Computed values

At the r2SCAN+rVV10 level, the TiN/o-Hf0.5Zr0.5O2/TiN stack in short circuit ((001)-oriented Pca2_1 film, Ti-terminated (111) electrodes) (film: 8 cation layers of ordered alloy, electrodes: rock-salt TiN strained to film, model: abrupt and single-domain, P reference: cubic fluorite, top interface: 1/2 F added per outermost cation, P direction: away from top) (remark: not checked against measurements) shows an out-of-plane zero-field polarization of the structure at the film center, relative to cubic fluorite of 52.9 μC cm⁻², a mid-film electric displacement of 52.8 μC cm⁻², a perpendicular strain ε⊥ at the centre of the film, measured from bulk with the same in-plane lattice of 0.1 % and an average out-of-plane polar cation–anion displacement in the bulk of 0.29 Å.
At the r2SCAN+rVV10 level, a short-circuited SrRuO3/BaTiO3/SrRuO3 (001) capacitor with a tetragonal P4mm film and RuO2-terminated electrodes (monodomain ferroelectric of 13 cation planes with BaO terminations, cubic-perovskite-type SrRuO3 epitaxially strained to it, atomically sharp interfaces) (remark: not checked against measurements) shows a Pz(E = 0) of the mid-film structure of 14.7 μC cm⁻², a perpendicular strain ε⊥ at the centre of the film, measured from bulk with the same in-plane lattice of -1.3 % and an average out-of-plane polar cation–anion displacement in the bulk of 0.14 Å.
According to r2SCAN+rVV10, a shorted capacitor of wurtzite Al0.67Sc0.33N (0001) between Au(111) electrodes (8 cation planes thick, ordered alloy with zigzag chains of the rarer cation, fcc Au strained to fit the film, abrupt single-domain model) (remark: not checked against measurements; an electrode reconstructed) has a polarization along the film normal for the mid-film geometry at zero electric field, with respect to the layered hexagonal structure of 100.6 μC cm⁻², a mid-film electric displacement of 98.5 μC cm⁻² and a perpendicular strain ε⊥ at the centre of the film, measured from bulk with the same in-plane lattice of -0.6 %.
At the r2SCAN+rVV10 level, the Mo(110)/wz-Al0.75Sc0.25N(0001)/Mo(110) heterostructure under short-circuit conditions (8 cation monolayers, alloy ordered with zigzag chains of the minor cation, misfit taken up by straining the bcc Mo, atomically abrupt interfaces, no domain walls) (remark: not checked against measurements; the electrode is strained by up to 6.3%) shows a polarization along the film normal for the mid-film geometry at zero electric field, with respect to the layered hexagonal structure of 120.3 μC cm⁻², a mid-film electric displacement of 122.5 μC cm⁻² and a perpendicular strain ε⊥ at the centre of the film, measured from bulk with the same in-plane lattice of 0.3 %.
According to r2SCAN+rVV10, a polar tetragonal (P4mm) PbTiO3(001) slab between the (001) faces of two short-circuited platinum electrodes (9 cation planes thick, ending in PbO, fcc Pt strained to fit the film, abrupt single-domain model) (remark: not checked against measurements; the film is so thin that its interfaces distort its middle) has a Pz(E = 0) of the mid-film structure of 85.5 μC cm⁻², a mid-film electric displacement of 84.5 μC cm⁻² and a perpendicular strain ε⊥ at the centre of the film, measured from bulk with the same in-plane lattice of -0.8 %.
At the r2SCAN+rVV10 level, a zero-bias MIM junction of FE Hf0.5Zr0.5O2(001) (Pca2_1) with W(110) on both sides (film: ordered alloy of 8 cation planes, biaxial strain: +2%, electrodes: bcc W strained to the film, interfaces: abrupt, single domain, P reference: cubic fluorite) (remark: not checked against measurements) shows an out-of-plane zero-field polarization of the structure at the film center, relative to cubic fluorite of 53.9 μC cm⁻², a mid-film electric displacement of 54.9 μC cm⁻², a perpendicular strain ε⊥ at the centre of the film, measured from bulk with the same in-plane lattice of -0.4 % and an average out-of-plane polar cation–anion displacement in the bulk of 0.27 Å.
At the r2SCAN+rVV10 level, a zero-bias MIM junction of FE Hf0.5Zr0.5O2(001) (Pca2_1) with Mo(110) on both sides (film: ordered alloy of 8 cation planes, biaxial strain: +1%, electrodes: bcc Mo strained to the film, interfaces: abrupt, single domain, P reference: cubic fluorite) (remark: not checked against measurements) shows an out-of-plane zero-field polarization of the structure at the film center, relative to cubic fluorite of 49.1 μC cm⁻², a mid-film electric displacement of 48.1 μC cm⁻², a perpendicular strain ε⊥ at the centre of the film, measured from bulk with the same in-plane lattice of -0.1 % and an average out-of-plane polar cation–anion displacement in the bulk of 0.28 Å.
According to r2SCAN+rVV10, a metal–ferroelectric–metal stack (P4mm BaTiO3 (001) film, TiC (001) electrodes, short-circuited) (17 cation planes thick, ending in TiO2, rock-salt TiC strained to fit the film, abrupt single-domain model) (remark: not checked against measurements; the electrode is strained by up to 8.2%; carriers spilled into the film in r2SCAN+rVV10, so barriers and fields reflect a pinned band edge, not the interface) has a Pz(E = 0) of the mid-film structure of 22.3 μC cm⁻² and a mid-film electric displacement of 21.1 μC cm⁻².
According to r2SCAN+rVV10, the Mo(111)/wz-Al0.86Sc0.14N(0001)/Mo(111) heterostructure under short-circuit conditions (8 cation monolayers, alloy ordered with zigzag chains of the minor cation, misfit taken up by straining the bcc Mo, atomically abrupt interfaces, no domain walls) (remark: not checked against measurements; the electrode is strained by up to 5.8%) has a polarization along the film normal for the mid-film geometry at zero electric field, with respect to the layered hexagonal structure of 123.7 μC cm⁻², a mid-film electric displacement of 123.1 μC cm⁻² and a perpendicular strain ε⊥ at the centre of the film, measured from bulk with the same in-plane lattice of -0.1 %.
At the r2SCAN+rVV10 level, a short-circuited LaNiO3/KNbO3/LaNiO3 (001) capacitor with a tetragonal P4mm film and LaO-terminated electrodes (monodomain ferroelectric of 17 cation planes with NbO2 terminations, cubic-perovskite-type LaNiO3 epitaxially strained to it, atomically sharp interfaces) (remark: not checked against measurements; carriers spilled into the film in r2SCAN+rVV10, so barriers and fields reflect a pinned band edge, not the interface) shows a Pz(E = 0) of the mid-film structure of 15.4 μC cm⁻².
At the r2SCAN+rVV10 level, the W(110)/wz-AlN(0001)/W(110) heterostructure under short-circuit conditions (10 cation layers, mismatch taken up by straining the bcc W, abrupt interfaces, no domain walls) (remark: not checked against measurements) shows a polarization along the film normal for the mid-film geometry at zero electric field, with respect to the layered hexagonal structure of 137.0 μC cm⁻², a mid-film electric displacement of 138.6 μC cm⁻², a perpendicular strain ε⊥ at the centre of the film, measured from bulk with the same in-plane lattice of 0.1 % and an average out-of-plane polar cation–anion displacement in the bulk of 0.59 Å.
According to r2SCAN+rVV10, a short-circuited metal-ferroelectric-metal stack of orthorhombic Pca2_1 Hf0.5Zr0.5O2(001) with VO2-terminated SrVO3(001) on both sides (8 cation planes thick, ordered alloy, cubic perovskite SrVO3 strained to fit the film, abrupt single-domain model, polarization counted from cubic fluorite) (remark: not checked against measurements; the electrode is strained by up to 6.8%; an electrode reconstructed) has an out-of-plane zero-field polarization of the structure at the film center, relative to cubic fluorite of 56.9 μC cm⁻² and a perpendicular strain ε⊥ at the centre of the film, measured from bulk with the same in-plane lattice of -0.2 %.
According to r2SCAN+rVV10, a zero-bias MIM junction of FE ZrO2(001) (Pca2_1) with Ir(111) on both sides (MFM stack with abrupt interfaces, single-domain FE of 8 cation layers, FCC iridium strained to the FE lattice, P counted from nonpolar cubic fluorite) (remark: not checked against measurements; the electrode is strained by up to 6.2%) has an out-of-plane zero-field polarization of the structure at the film center, relative to cubic fluorite of 53.0 μC cm⁻², a mid-film electric displacement of 52.2 μC cm⁻² and a perpendicular strain ε⊥ at the centre of the film, measured from bulk with the same in-plane lattice of -0.2 %.
According to r2SCAN+rVV10, a polar o-phase (Pca21) ZrO2 (111) layer between two grounded Mo (111) contacts (6-cation-layer film, bcc-Mo strained to the film lattice, abrupt monodomain model, polarization referenced to the cubic fluorite phase) (remark: not checked against measurements; the electrode is strained by up to 6.8%) has an out-of-plane zero-field polarization of the structure at the film center, relative to cubic fluorite of 37.6 μC cm⁻², a mid-film electric displacement of 38.8 μC cm⁻² and a perpendicular strain ε⊥ at the centre of the film, measured from bulk with the same in-plane lattice of -0.2 %.
At the r2SCAN+rVV10 level, a shorted thin-film capacitor of wurtzite-structured ZnO(0001) with Nb-terminated NbN(111) as top and bottom electrodes (single-domain film of 8 cation layers, rocksalt NbN strained to the film lattice) (remark: not checked against measurements; an interface reacted; carriers spilled into the film in r2SCAN+rVV10, so barriers and fields reflect a pinned band edge, not the interface) shows a polarization along the film normal for the mid-film geometry at zero electric field, with respect to the layered hexagonal structure of 88.0 μC cm⁻² and a mid-film electric displacement of 90.5 μC cm⁻².
At the r2SCAN+rVV10 level, the WN/o-ZrO2/WN stack in short circuit ((111)-oriented Pca2_1 film, W-terminated (0001) electrodes) (monodomain ferroelectric 6 cation layers thick, NiAs-phase WN strained to be commensurate with it, sharp interfaces, zero of polarization at cubic fluorite) (remark: not checked against measurements) shows an out-of-plane zero-field polarization of the structure at the film center, relative to cubic fluorite of 40.0 μC cm⁻², a mid-film electric displacement of 42.1 μC cm⁻², a perpendicular strain ε⊥ at the centre of the film, measured from bulk with the same in-plane lattice of -0.2 % and an average out-of-plane polar cation–anion displacement in the bulk of 0.17 Å.
According to r2SCAN+rVV10, a short-circuited SrMoO3/PbZr0.5Ti0.5O3/SrMoO3 (001) capacitor with a tetragonal P4mm film and MoO2-terminated electrodes (17 cation planes thick, ending in PbO, ordered alloy, cubic perovskite SrMoO3 strained to fit the film, abrupt single-domain model) (remark: not checked against measurements; carriers spilled into the film in r2SCAN+rVV10, so barriers and fields reflect a pinned band edge, not the interface) has a Pz(E = 0) of the mid-film structure of 76.5 μC cm⁻².
According to r2SCAN+rVV10, a shorted capacitor of tetragonal (P4mm) PbTiO3 (001) between RuO2-ended SrRuO3(001) electrodes (9 cation planes thick, ending in PbO, cubic perovskite SrRuO3 strained to fit the film, abrupt single-domain model) (remark: not checked against measurements; the film is so thin that its interfaces distort its middle) has a Pz(E = 0) of the mid-film structure of 30.5 μC cm⁻², a mid-film electric displacement of 28.3 μC cm⁻² and a perpendicular strain ε⊥ at the centre of the film, measured from bulk with the same in-plane lattice of -4.8 %.
According to r2SCAN+rVV10, a short-circuited metal-ferroelectric-metal capacitor with (001)-oriented Pca21 HfO2 and RuAl(110) electrodes (monodomain ferroelectric 8 cation layers thick, CsCl-phase RuAl strained to be commensurate with it, sharp interfaces, zero of polarization at cubic fluorite) (remark: not checked against measurements) has an out-of-plane zero-field polarization of the structure at the film center, relative to cubic fluorite of 60.0 μC cm⁻², a mid-film electric displacement of 61.2 μC cm⁻², a perpendicular strain ε⊥ at the centre of the film, measured from bulk with the same in-plane lattice of -0.3 % and an average out-of-plane polar cation–anion displacement in the bulk of 0.29 Å.
At the r2SCAN+rVV10 level, the MoN/o-HfO2/MoN stack in short circuit ((111)-oriented Pca2_1 film, Mo-terminated (0001) electrodes) (monodomain ferroelectric 6 cation layers thick, NiAs-phase MoN strained to be commensurate with it, sharp interfaces, zero of polarization at cubic fluorite) (remark: not checked against measurements; the electrode is strained by up to 5.9%) shows an out-of-plane zero-field polarization of the structure at the film center, relative to cubic fluorite of 31.4 μC cm⁻², a mid-film electric displacement of 31.1 μC cm⁻² and a perpendicular strain ε⊥ at the centre of the film, measured from bulk with the same in-plane lattice of 0.0 %.
According to r2SCAN+rVV10, a shorted capacitor of tetragonal (P4mm) KNbO3 (001) between Pd(001) electrodes (17 cation planes thick, ending in KO, fcc Pd strained to fit the film, abrupt single-domain model) (remark: not checked against measurements) has a Pz(E = 0) of the mid-film structure of 28.7 μC cm⁻², a mid-film electric displacement of 27.6 μC cm⁻², a perpendicular strain ε⊥ at the centre of the film, measured from bulk with the same in-plane lattice of -0.8 % and an average out-of-plane polar cation–anion displacement in the bulk of 0.14 Å.
According to r2SCAN+rVV10, the Mo(110)/wz-AlN(0001)/Mo(110) heterostructure under short-circuit conditions (6 cation layers, mismatch taken up by straining the bcc Mo, abrupt interfaces, no domain walls) (remark: not checked against measurements; the film is so thin that its interfaces distort its middle) has a polarization along the film normal for the mid-film geometry at zero electric field, with respect to the layered hexagonal structure of 137.3 μC cm⁻², a mid-film electric displacement of 139.5 μC cm⁻² and a perpendicular strain ε⊥ at the centre of the film, measured from bulk with the same in-plane lattice of 0.2 %.
According to r2SCAN+rVV10, a short-circuited capacitor of (001)-oriented monoclinic Hf0.5Zr0.5O2 (space group P21/c) with (0001)-oriented ruthenium electrodes (8 cation planes thick, ordered alloy, clamped to the polar phase's lattice, twofold axis a along the polar phase's long axis, hcp Ru strained to fit the film, abrupt single-domain model) (remark: not checked against measurements; the electrode is strained by up to 5.9%) has an out-of-plane zero-field polarization of the structure at the film center, relative to cubic fluorite of 0.0 μC cm⁻², a mid-film electric displacement of 0.0 μC cm⁻² and a perpendicular strain ε⊥ at the centre of the film, measured from bulk with the same in-plane lattice of 0.4 %.
According to r2SCAN+rVV10, a shorted thin-film capacitor of wurtzite-structured GaN(0001) with O-terminated IrO2(101) as top and bottom electrodes (single-domain slab with 8 cation planes, rutile-structured IrO2 strained to match it) (remark: not checked against measurements; the electrode is strained by up to 5.6%; an interface reacted) has a polarization along the film normal for the mid-film geometry at zero electric field, with respect to the layered hexagonal structure of 135.2 μC cm⁻², a mid-film electric displacement of 137.1 μC cm⁻² and a perpendicular strain ε⊥ at the centre of the film, measured from bulk with the same in-plane lattice of -0.2 %.
At the r2SCAN+rVV10 level, a wurtzite AlN(0001) capacitor with shorted NbN(110) electrodes (8 cation layers, mismatch taken up by straining the rock-salt NbN, abrupt interfaces, no domain walls) (remark: not checked against measurements) shows a polarization along the film normal for the mid-film geometry at zero electric field, with respect to the layered hexagonal structure of 132.9 μC cm⁻², a mid-film electric displacement of 131.2 μC cm⁻², a perpendicular strain ε⊥ at the centre of the film, measured from bulk with the same in-plane lattice of -0.2 % and an average out-of-plane polar cation–anion displacement in the bulk of 0.59 Å.
According to r2SCAN+rVV10, a shorted thin-film capacitor of wurtzite-structured GaN(0001) with Nb-terminated NbN(111) as top and bottom electrodes (single-domain film of 8 cation layers, rocksalt NbN strained to the film lattice) (remark: not checked against measurements; an interface reacted; a band edge is near the Fermi level in r2SCAN+rVV10, so carriers may spill into the film) has a polarization along the film normal for the mid-film geometry at zero electric field, with respect to the layered hexagonal structure of 132.7 μC cm⁻² and a mid-film electric displacement of 131.4 μC cm⁻².
According to r2SCAN+rVV10, the Ag(111)/wz-GaN(0001)/Ag(111) heterostructure under short-circuit conditions (ferroelectric: 8 cation layers, single domain, electrodes: FCC Ag strained to the ferroelectric, interfaces: abrupt) (remark: not checked against measurements) has a polarization along the film normal for the mid-film geometry at zero electric field, with respect to the layered hexagonal structure of 131.5 μC cm⁻², a mid-film electric displacement of 129.0 μC cm⁻², a perpendicular strain ε⊥ at the centre of the film, measured from bulk with the same in-plane lattice of -0.4 % and an average out-of-plane polar cation–anion displacement in the bulk of 0.64 Å.